Simulation summary

r²SCAN run on monoclinic La₅RuIr₂ in Cm finished: La–Ru nearest-neighbor distance = 2.46 Å, La–Ir nearest-neighbor distance = 2.79 Å
r²SCAN run on monoclinic SrAl₂O₄ finished: average electron effective mass = 0.44 m₀